First-principles data

BPSG with an atomic ratio B:P:Si = 3:2:14 (modeled as Si28B6P4O75), reaction B-O + HBr → B-Br + H-O of one molecule with one B-O bond, at one 1.35 Å bond picked as typical, with the attacked B bonded to 3 O, and the leaving O to 1 B and 1 Si at an angle of 142° to the bond, before the molecule comes
functional: r2SCAN+rVV10
remark: the glass is a bond-switching model
net Bader charge of the boron atom under attack: 2.43 e
Bader charge of the leaving oxygen: -1.62 e